Computed values

- monoclinic HfO2 in P21/c, Sn on Hf's site, net spin 1 μB at charge +1 and 0 μB at charge 0: DD-r²SCAN (remark: such values missed their lab check) vertical emission energy if radiative (electron capture at charge +1) 4.60 eV